First-principles data

Within r2SCAN+rVV10, a rock-salt ThGe(100) slab is found to have an E_surf of 1.11 J/m².

Within r2SCAN+rVV10, a Sr3Al2O6(0001) slab [R-3] is found to have an E_surf of 1.26 J/m².

The (120) surface of BaS3 [P21212] was studied in r2SCAN+rVV10, where its E_surf equals 0.45 J/m².

Within r2SCAN+rVV10, a SrAl2Te4(110) slab [P4/nbm] is found to have an E_surf of 0.45 J/m².